rev-vdW-DF2 predicts that the Si-terminated PtSi(011) surface with one Si atom at 3.1 Å depth replaced by Al (axes b < a < c) (remark: this method missed its lab check on pure metals) has a substitution energy E_sub (Al on the Si site, elemental solid reference states) of -0.90 eV and a solute segregation energy (zero at the corresponding site 5.1 Å deep, negative where this site is more stable) of -0.05 eV.

RPBE on rescaled rev-vdW-DF2 geometries predicts that Mo_Rh in RhSi(011) (structure type MnP, Si termination, depth 0.5 Å) (axes b < a < c) (remark: the same calculation in rev-vdW-DF2 missed its lab check on pure metals) has a substitution energy E_sub (Mo on the Rh site, elemental solid reference states) of 2.22 eV and a solute segregation energy (zero at the corresponding site 3.3 Å deep, negative where this site is more stable) of 0.32 eV.

rev-vdW-DF2 gives substitutional I at a site 4.4 Å below the Ir(111) surface (remark: this method missed its lab check on pure metals) a reaction energy for substituting I for Ir, consuming HI(g) and yielding ½ H₂(g) and Ir(s) of 4.27 eV.

rev-vdW-DF2 predicts that O_Mo in Mo₃Si(110) (Si-terminated, site depth 4.1 Å) (O relaxes off the site) (remark: this method missed its lab check on pure metals) has an incorporation energy of O in place of Mo (vs. gaseous H₂O less H₂ for O, crystalline Mo for the removed atom) of 2.70 eV.

RPBE on rescaled rev-vdW-DF2 geometries predicts that one aluminum atom incorporated substitutionally on the silicon sublattice of tetragonal MoSi₂ at 2.3 Å below the Mo/Si-terminated (110) surface (remark: the same calculation in rev-vdW-DF2 missed its lab check on pure metals) has a substitution energy E_sub (Al on the Si site, elemental solid reference states) of 0.23 eV and a solute segregation energy (zero at the corresponding site 4.5 Å deep, negative where this site is more stable) of 0.06 eV.

r²SCAN+rVV10 on rescaled rev-vdW-DF2 geometries predicts that substitutional O at a site 3.7 Å below the Rh(100) surface (O relaxes off the site) (remark: the same calculation in rev-vdW-DF2 missed its lab check on pure metals) has an incorporation energy of O in place of Rh (vs. gaseous H₂O less H₂ for O, crystalline Rh for the removed atom) of 3.78 eV.

r²SCAN+rVV10 on rescaled rev-vdW-DF2 geometries gives substitutional Pt at a site 2.1 Å below the Ru(0001) surface (remark: the same calculation in rev-vdW-DF2 missed its lab check on pure metals) a substitution energy E_sub (Pt on the Ru site, elemental solid reference states) of 0.29 eV and a solute segregation energy (zero at the corresponding site 4.2 Å deep, negative where this site is more stable) of 0.38 eV.

rev-vdW-DF2 gives Zn incorporated at one Si lattice site in the uppermost plane of the Si-terminated (111) facet of C54 TiSi₂ (axes a < b < c) (remark: this method missed its lab check on pure metals; the clean surface is partly reconstructed) a substitution energy E_sub (Zn on the Si site, elemental solid reference states) of 0.42 eV and a solute segregation energy (zero at the corresponding site 4.4 Å deep, negative where this site is more stable) of -0.47 eV.

RPBE on rescaled rev-vdW-DF2 geometries gives substitutional N at the Co site 0.9 Å below the Co/Si-terminated CoSi(100) surface (N relaxes off the site) (remark: the same calculation in rev-vdW-DF2 missed its lab check on pure metals; the clean slab may be magnetic; metastable, as the impurity lies over 1 eV lower away from the site) a substitutional formation energy E_f (μ_N from gaseous NH₃ minus 3/2 H₂, μ_Co from ferromagnetic solid Co) of 3.35 eV.

rev-vdW-DF2 gives substitutional O at the Al site 4.1 Å below the Al/Co-terminated CoAl(110) surface (O relaxes off the site) (remark: this method missed its lab check on pure metals) an incorporation energy of O in place of Al (vs. gaseous H₂O less H₂ for O, crystalline Al for the removed atom) of 4.32 eV.

r²SCAN+rVV10 on rescaled rev-vdW-DF2 geometries gives the Si-terminated TaSi₂(101̄2) surface with one Si atom at 4.2 Å depth replaced by N (N relaxes off the site) (remark: the same calculation in rev-vdW-DF2 missed its lab check on pure metals) a N-on-Si defect formation energy E_f (chemical potentials: gas-phase NH₃ − 3/2 H₂ for N, elemental solid for Si) of 3.17 eV.

r²SCAN+rVV10 on rescaled rev-vdW-DF2 geometries predicts that substitutional Cu at the Al site 4.2 Å below the Al/Ru-terminated RuAl(110) surface (remark: the same calculation in rev-vdW-DF2 missed its lab check on pure metals; the slab may have a lower magnetic state) has a substitution energy E_sub (Cu on the Al site, elemental solid reference states) of 2.34 eV.